Simulation summary

PET-OMAD-S (machine-learned potential) predicts that Rb2TiCl4Br2 (Imm2) (remark: without LO-TO splitting) has a maximum zone-center phonon frequency (no LO-TO splitting) of 331 cm⁻¹.